Relaxed structures from a DFT study of an ordered monolayer of the carboxylic acid C12H25NO2 (R-COOH → RCOO* + ½ H2, R = 11-aminoundecyl) on bare Ta(110)

They can include metastable forms, forms that only their symmetry keeps from distorting, and reference structures, such as a clean host or a free molecule. Many lattices were held, and may come from another functional. Learned potentials proposed many of the starting structures, and made any amorphous part.

A slab (24 C, 48 H, 2 N, 4 O and 20 Ta atoms), relaxed in rev-vdW-DF2 with the first 10 atoms held:
98
Lattice="6.6556 5.3786 0 -3.8032 2.6893 0 0 0 42" pbc="T T F"
Ta -1.902 1.345 1
Ta 0.951 1.345 1
Ta 0 4.034 1
Ta 2.852 4.034 1
Ta 1.902 6.723 1
Ta 0 0 3.329
Ta -0.951 2.689 3.329
Ta 1.902 2.689 3.329
Ta 0.951 5.379 3.329
Ta 3.803 5.379 3.329
Ta 0.007 4.031 5.649
Ta 2.868 4.025 5.618
Ta 1.905 6.736 5.59
Ta 0.939 1.348 5.677
Ta -1.914 1.369 5.67
Ta 0.988 5.408 7.902
Ta 3.827 5.447 7.946
Ta 1.971 2.698 7.953
Ta 6.568 5.358 7.983
Ta -0.93 2.766 8.059
O 0.696 3.767 9.279
O 4.069 7.032 9.424
O 3.349 3.01 9.549
O -0.353 1.275 9.616
C -0.577 4.311 9.804
C 5.055 6.041 9.793
H 5.178 4.372 11.109
H 2.745 5.1 11.225
C 4.898 5.435 11.178
H -0.379 2.874 11.309
C -0.619 3.947 11.269
H 1.052 1.093 11.535
H 0.236 4.477 11.741
H 5.65 5.92 11.83
C 3.536 5.541 11.863
H 3.282 6.603 12.018
C -1.884 4.188 12.081
H 1.74 2.579 12.22
H 3.777 3.738 13.024
H -1.529 2.414 13.246
C 3.6 4.814 13.209
C -1.729 3.487 13.434
H 1.477 4.599 13.616
H 4.494 5.171 13.759
H -0.026 0.542 13.9
H -0.819 3.869 13.938
C 2.387 4.971 14.124
H 2.208 6.043 14.33
C 0.895 0.906 14.396
H 0.705 1.966 14.654
H 2.78 3.149 15.215
C 2.586 4.216 15.439
H 4.187 7.108 15.392
C -2.665 2.784 15.67
H 3.508 4.588 15.928
H 0.496 3.951 15.954
H -1.733 3.142 16.153
H 5.724 5.15 16.215
C 1.428 4.314 16.431
C 0 0.142 16.686
H 1.243 5.374 16.69
H -0.203 1.193 16.971
H 1.896 2.455 17.428
C 1.695 3.509 17.703
H 3.344 6.336 17.653
C 3.149 7.388 17.941
H 2.628 3.877 18.174
H -0.373 3.19 18.269
H -2.565 2.372 18.4
H 4.895 4.371 18.527
C 0.566 3.551 18.733
H 0.372 4.6 19.03
C 5.836 4.74 18.984
H 5.636 5.791 19.271
H 1.083 1.67 19.672
H 2.539 5.557 19.937
C 0.876 2.715 19.976
C 2.34 6.606 20.234
H 1.815 3.085 20.433
H -1.171 2.319 20.59
H 3.278 6.968 20.7
H 4.074 3.613 20.785
C -0.238 2.727 21.022
H -0.467 3.773 21.306
C 1.213 6.634 21.268
H 4.839 4.981 21.614
H 0.32 0.878 21.998
H 1.727 4.714 22.114
C 0.116 1.928 22.273
C 1.483 5.731 22.475
H 1.062 2.331 22.698
H 3.311 2.726 22.954
H 2.382 6.085 23.013
N -0.995 1.938 23.239
N 0.385 5.614 23.447
H -1.076 2.872 23.653
H 4.039 3.819 23.922
H -0.786 1.304 24.015

A slab (24 C, 48 H, 2 N, 4 O and 20 Ta atoms), relaxed in rev-vdW-DF2 with the first 10 atoms held:
98
Lattice="6.6556 5.3786 0 -3.8032 2.6893 0 0 0 42" pbc="T T F"
Ta -1.902 1.345 1
Ta 0.951 1.345 1
Ta 0 4.034 1
Ta 2.852 4.034 1
Ta 1.902 6.723 1
Ta 0 0 3.329
Ta -0.951 2.689 3.329
Ta 1.902 2.689 3.329
Ta 0.951 5.379 3.329
Ta 3.803 5.379 3.329
Ta -1.902 1.349 5.618
Ta 2.872 4.042 5.649
Ta 1.904 6.708 5.56
Ta 0.94 1.331 5.666
Ta -0.009 4.017 5.724
Ta 1.953 2.693 7.919
Ta 1.047 5.443 7.946
Ta 2.805 8.019 7.901
Ta -1.078 2.622 8.032
Ta 3.743 5.36 8.001
O 3.463 3.705 9.354
O 1.18 4.004 9.465
O -0.135 1.259 9.552
O -1.58 4.053 9.573
C -2.708 3.287 9.815
C 2.412 4.596 9.811
H 3.88 6.873 10.948
C -2.696 2.566 11.161
C 2.402 4.896 11.301
H 2.047 5.929 11.423
H -0.605 3.107 11.46
H 4.56 5.12 11.604
H 0.179 0.161 11.689
H 1.61 4.251 11.73
C -1.476 2.811 12.068
C 3.678 4.689 12.116
H 3.876 3.609 12.221
H -1.204 1.852 12.543
H 1.926 2.152 12.749
C -1.718 3.833 13.181
H 3.265 6.412 13.341
C 3.491 5.339 13.489
H -2.661 3.576 13.705
H 0.339 4.252 13.734
H 2.582 4.914 13.96
H 5.589 5.573 13.992
C -0.583 3.858 14.206
H -0.346 2.816 14.499
C 4.655 5.219 14.47
H 4.829 4.158 14.731
H 2.702 3.027 15.205
C -0.898 4.66 15.468
H 4.208 7.09 15.452
C 4.391 6.035 15.737
H -1.838 4.276 15.914
H 1.158 4.97 16.079
H 3.446 5.685 16.2
H -0.206 0.976 16.33
C 0.212 4.595 16.518
H 0.404 3.536 16.781
C 5.506 5.986 16.78
H 5.7 4.935 17.07
H 3.506 3.754 17.526
H -1.67 2.481 17.729
C -0.103 5.385 17.788
C -1.477 1.431 18.026
H 2.756 2.317 18.228
H 1.953 5.684 18.399
H 4.229 6.443 18.464
H 0.561 1.782 18.662
C 1.005 5.314 18.839
C -0.385 1.4 19.095
H 1.192 4.256 19.105
H -0.182 0.351 19.386
H 4.315 4.48 19.842
H -0.959 3.259 20.042
C 0.692 6.109 20.106
C -0.738 2.215 20.34
H 3.544 3.053 20.541
H 2.745 6.417 20.745
H -1.672 1.822 20.786
H 1.302 2.621 20.96
C 1.797 6.018 21.156
C 0.37 2.212 21.394
H 1.989 4.955 21.4
H 0.594 1.169 21.691
H 5.144 5.149 22.244
H -0.238 4.056 22.348
C 1.467 6.759 22.447
C 0.01 3.019 22.636
H 4.291 3.705 22.827
H -0.907 2.582 23.088
N 2.568 6.598 23.414
N 1.153 3.072 23.568
H 2.676 5.6 23.628
H 1.419 2.118 23.835
H 2.338 7.064 24.295
H 0.883 3.548 24.433

A slab (24 C, 48 H, 2 N, 4 O and 20 Ta atoms), relaxed in rev-vdW-DF2 with the first 10 atoms held:
98
Lattice="6.6556 5.3786 0 -3.8032 2.6893 0 0 0 42" pbc="T T F"
Ta -1.902 1.345 1
Ta 0.951 1.345 1
Ta 0 4.034 1
Ta 2.852 4.034 1
Ta 1.902 6.723 1
Ta 0 0 3.329
Ta -0.951 2.689 3.329
Ta 1.902 2.689 3.329
Ta 0.951 5.379 3.329
Ta 3.803 5.379 3.329
Ta -1.898 1.353 5.602
Ta 1.894 6.72 5.581
Ta 0.955 1.336 5.654
Ta 0.001 4.02 5.69
Ta 2.845 4.036 5.666
Ta -1.024 2.637 7.945
Ta 1.004 5.434 7.937
Ta 3.774 5.398 7.938
Ta 1.908 2.666 7.986
Ta 6.599 5.355 7.967
O 3.482 3.749 9.393
O 1.215 4.063 9.519
O -1.53 3.75 9.747
C 2.46 4.715 9.734
O 0.141 0.416 10.049
C 1.188 1.013 10.478
C 2.476 5.274 11.145
H 1.844 6.177 11.102
H 4.423 6.264 11.193
H 0.765 2.765 11.5
C 1.122 1.748 11.771
H 1.933 4.55 11.782
C 3.794 5.618 11.835
H 4.374 4.696 12.013
H -0.61 5.04 11.996
H 0.313 1.289 12.361
C -1.398 4.545 12.592
H -1.026 3.533 12.836
H 3.102 7.321 12.976
C 3.486 6.304 13.175
H 1.798 3.651 13.634
H -1.134 1.474 13.696
H 2.649 5.768 13.665
C 2.129 2.625 13.883
C 4.643 6.379 14.172
H 0.382 5.82 14.35
H 1.268 2.159 14.401
H 4.961 5.356 14.448
C 3.301 2.697 14.858
H -2.631 2.826 15.154
H -0.21 4.363 15.163
C -2.368 1.788 15.435
H 2.73 4.564 15.788
H 3.37 6.739 15.887
H -0.324 2.191 16.027
C 2.959 3.525 16.096
C -1.258 1.812 16.486
H 2.022 3.136 16.542
H 1.192 6.6 16.723
H -1.035 0.778 16.813
C 4.049 3.538 17.164
H -1.791 3.711 17.377
H 0.454 5.19 17.492
C -1.6 2.67 17.704
H -2.553 2.317 18.147
H 3.496 5.434 18.05
H 0.443 3.008 18.341
C 3.683 4.392 18.377
C -0.516 2.667 18.781
H 2.721 4.035 18.797
H 5.71 4.732 19.048
H -0.336 1.629 19.12
C 4.747 4.385 19.473
H -1.026 4.584 19.649
H 1.122 6.035 19.809
C -0.86 3.543 19.986
H 4.187 6.289 20.333
H -1.826 3.21 20.413
H 1.177 3.871 20.669
C 4.382 5.255 20.676
C 0.211 3.517 21.076
H 3.432 4.899 21.12
H -0.236 0.266 21.313
H 0.381 2.475 21.406
C 5.472 5.274 21.749
H -0.252 5.422 22.004
H 1.866 6.93 22.096
C -0.153 4.36 22.293
H -1.805 1.786 22.597
H -1.154 4.046 22.662
C 5.107 6.147 22.944
N 0.904 4.256 23.314
H 4.192 5.732 23.419
H 0.964 3.28 23.626
N -0.408 0.887 23.872
H 0.656 4.815 24.135
H 6.548 5.331 24.168
H -0.691 1.382 24.723

A slab (24 C, 48 H, 2 N, 4 O and 20 Ta atoms), relaxed in rev-vdW-DF2 with the first 10 atoms held:
98
Lattice="6.6556 5.3786 0 -3.8032 2.6893 0 0 0 42" pbc="T T F"
Ta -1.902 1.345 1
Ta 0.951 1.345 1
Ta 0 4.034 1
Ta 2.852 4.034 1
Ta 1.902 6.723 1
Ta 0 0 3.329
Ta -0.951 2.689 3.329
Ta 1.902 2.689 3.329
Ta 0.951 5.379 3.329
Ta 3.803 5.379 3.329
Ta 0.93 1.322 5.584
Ta -1.908 1.36 5.589
Ta 1.891 6.723 5.639
Ta 0.021 4.04 5.697
Ta 2.869 4.04 5.677
Ta 1.808 2.595 7.804
Ta 3.833 5.452 7.928
Ta -1.041 2.654 8.047
Ta 1.024 5.417 8.014
Ta 0.026 0.039 8.071
O 1.52 3.874 9.455
O 3.871 4.009 9.518
C 2.657 4.677 9.777
O 0.271 0.266 10.139
O -1.301 3.215 10.092
C -2.432 3.347 10.688
H 1.921 6.148 11.134
C 2.511 5.219 11.191
H 4.486 6.12 11.418
H 0.808 2.395 11.65
H 1.886 4.491 11.747
C 1.259 1.429 11.962
C 3.789 5.476 11.988
H -0.535 4.91 12.126
H 4.323 4.523 12.152
H 0.491 0.942 12.586
C -1.267 4.368 12.753
H -0.797 3.405 13.023
H 2.969 7.091 13.166
C 3.447 6.11 13.34
H 1.817 3.461 13.745
H -1.21 1.444 13.777
H 2.675 5.495 13.842
C 2.217 2.467 14.023
C 4.63 6.281 14.293
H 0.425 5.835 14.467
H 1.395 1.957 14.562
H 5.041 5.287 14.554
C -0.413 5.326 14.983
H -2.744 2.67 15.313
H -0.033 4.329 15.277
C 4.267 7.034 15.574
H 2.687 4.441 15.949
H -0.359 2.217 16.082
H 3.407 6.534 16.062
C 3.002 3.42 16.236
C -1.24 1.761 16.578
H 2.109 2.95 16.691
H 1.215 6.629 16.826
H -0.923 0.745 16.882
C 4.109 3.5 17.283
H -1.856 3.608 17.524
H 0.589 5.166 17.595
C -1.592 2.576 17.823
H 3.478 5.353 18.207
H -2.505 2.155 18.289
H 0.453 3.004 18.392
C 3.717 4.317 18.513
C -0.472 2.615 18.862
H 2.781 3.908 18.942
H 5.744 4.715 19.147
H -0.234 1.582 19.183
C 4.8 4.339 19.59
H -1.02 4.501 19.774
H 1.211 5.993 19.92
C -0.809 3.461 20.089
H -1.75 3.09 20.541
H 4.219 6.227 20.471
H 1.241 3.829 20.707
C 4.44 5.195 20.805
C 0.296 3.455 21.144
H 3.506 4.818 21.266
H -0.172 0.238 21.395
H 0.496 2.415 21.465
C 5.553 5.227 21.852
H -0.162 5.35 22.097
H 1.973 6.884 22.186
C -0.04 4.288 22.376
H -1.723 1.724 22.732
H -1.023 3.959 22.777
C 5.208 6.086 23.063
N 1.053 4.193 23.361
H 4.311 5.655 23.559
H 1.126 3.218 23.675
N -0.282 0.831 23.962
H 0.831 4.753 24.188
H 2.888 7.966 24.241
H -0.546 1.318 24.823

A slab (24 C, 48 H, 2 N, 4 O and 20 Ta atoms), relaxed in rev-vdW-DF2 with the first 10 atoms held:
98
Lattice="6.6556 5.3786 0 -3.8032 2.6893 0 0 0 42" pbc="T T F"
Ta -1.902 1.345 1
Ta 0.951 1.345 1
Ta 0 4.034 1
Ta 2.852 4.034 1
Ta 1.902 6.723 1
Ta 0 0 3.329
Ta -0.951 2.689 3.329
Ta 1.902 2.689 3.329
Ta 0.951 5.379 3.329
Ta 3.803 5.379 3.329
Ta 0.005 4.037 5.63
Ta 2.866 4.019 5.6
Ta 1.923 6.739 5.622
Ta 0.927 1.334 5.669
Ta -1.908 1.357 5.677
Ta 1.926 2.716 7.918
Ta 0.969 5.396 7.903
Ta 3.806 5.392 7.923
Ta -0.906 2.786 7.99
Ta 6.585 5.374 8.065
O 0.592 3.766 9.339
O 3.321 3.076 9.476
O 3.744 6.696 9.585
O -0.565 1.369 9.652
C -0.693 4.373 9.722
C 4.948 5.969 9.842
C -1.156 4.123 11.13
H -1.613 3.126 11.2
H 3.956 4.679 11.22
C 4.908 5.234 11.168
H 1.915 7.172 11.163
H 1.823 2.156 11.272
H 0.581 5.139 11.974
C -0.097 4.302 12.226
H -0.641 1.33 12.299
H 0.533 3.396 12.276
C 5.064 6.149 12.387
H 4.25 6.899 12.396
H 2.57 2.862 13.569
C -0.749 4.555 13.587
H -1.569 3.825 13.742
C 5.054 5.383 13.709
H 2.022 7.275 13.679
H 4.081 4.865 13.834
H 1.072 5.158 14.598
H -0.365 1.417 14.773
H 0.636 3.46 14.838
C 0.212 4.48 14.772
H -2.101 1.722 14.928
C 5.313 6.292 14.91
H 2.95 3.181 16.039
C -0.457 4.838 16.099
H -1.34 4.184 16.249
H 2.248 7.437 16.236
C 5.307 5.569 16.255
H 4.322 5.086 16.411
H 1.358 5.357 17.159
H -0.056 1.59 17.276
C 0.465 4.719 17.312
C -1.046 1.119 17.431
H -1.78 1.951 17.438
H 0.841 3.682 17.388
H 3.209 3.458 18.544
C -0.218 5.108 18.622
H -1.115 4.472 18.765
C 5.59 5.799 18.789
H 2.527 7.662 18.787
H 4.601 5.322 18.943
H 1.575 5.625 19.723
H 0.211 1.846 19.795
H 1.06 3.946 19.922
C 0.682 4.982 19.85
C -0.773 1.364 19.954
H -1.518 2.186 19.952
H 3.405 3.702 21.09
C -0.031 5.348 21.151
C -0.782 0.682 21.323
H -0.934 4.713 21.255
H 2.849 7.961 21.345
H 4.905 5.542 21.469
H 0.379 2.229 22.288
H 1.713 5.856 22.34
H 1.248 4.151 22.424
C 0.839 5.176 22.395
C -0.558 1.667 22.469
H -1.374 2.416 22.478
H 3.517 3.791 23.707
H -0.831 4.791 23.71
C 0.071 5.428 23.688
C -0.483 1.016 23.847
H 0.416 0.363 23.892
H 5.291 5.739 23.986
H 0.243 2.73 24.771
N -0.512 2.043 24.898
N 0.888 5.066 24.858
H 1.726 5.656 24.899
H 0.365 5.241 25.72
H -0.363 1.616 25.815
